{"formula": "ZnO (zinc monoxide)", "case": "vacancy-Li pair (VZn–LiZn), charge -2, spin 1/2, about C1 symmetry, nucleus: Zn with 4 O at 1.93 to 1.99 Å, 3.48 Å from the atom with the most spin", "xc": "HSE", "remark": "the isotropic part lacks core polarization", "⁶⁷Zn isotropic hyperfine interaction A_iso [MHz]": -1.38, "⁶⁷Zn anisotropic hyperfine constant b (A∥ = a + 2b) [MHz]": 0.09}